Computed values

Formula; Space group; System; Theory; Remark; Result
RhMgSr2O6; I4/m; (1 0 0) surface, film thickness 11.0 Å; GGA-PBEsol; "not the ground state; doubtful"; "DOS within ~0.2 eV of EF 0.438 states/eV per atom; spin polarization near EF 6.84 %; largest on-site spin moment 1.016 μB"
Sc3SiSe2; Immm; -; r2SCAN+D3(BJ)-ATM+SOC; -; DOS within ~0.2 eV of EF 0.322 states/eV per atom
Al3PdIr2Zr3; P-62m; (10-10) surface, film thickness 18.5 Å; r2SCAN+SOC; -; DOS within ~0.2 eV of EF 0.548 states/eV per atom
Cr2Zr3N5; C2/m; -; HSE; -; "DOS within ~0.2 eV of EF 0.259 states/eV per atom; spin polarization near EF -0.30 %; largest on-site spin moment 2.409 μB"
GaRuMg; I4mm; (1 1 0) surface, film thickness 6.7 Å; GGA-PBEsol; -; DOS within ~0.2 eV of EF 0.679 states/eV per atom
La6In2Sb; -; (10-10) film, about 8 Å thick (on the ordered crystal's own axes), with Zn for the outermost In; vdW-DF3-opt2; -; DOS within ~0.2 eV of EF 1.623 states/eV per atom
PdTiP; -; (001) film, slab thickness of about 11 Å, indexed in the ordered cell, Ti atoms nearest the surface replaced with Zr; WC; -; DOS within ~0.2 eV of EF 0.738 states/eV per atom
Co5Fe; -; (010) film, thickness: approx. 10 Å; vdW-DF2; -; "DOS within ~0.2 eV of EF 1.123 states/eV per atom; spin polarization near EF -70.80 %; largest on-site spin moment 2.541 μB"
Al3NiSc3Si2; P-62m; -; r²SCAN; -; DOS within ~0.2 eV of EF 0.407 states/eV per atom
In2Ir; -; (110) film, thickness: approx. 9 Å; WC; doubtful; DOS within ~0.2 eV of EF 0.468 states/eV per atom
In2AgNi2; P-3m1; (10-10) surface, film thickness 11.2 Å; r²SCAN; -; DOS within ~0.2 eV of EF 0.560 states/eV per atom
Au6PdBa2Si; R-3m; (11-20) surface, film thickness 9.9 Å; r2SCAN+SOC; -; DOS within ~0.2 eV of EF 0.259 states/eV per atom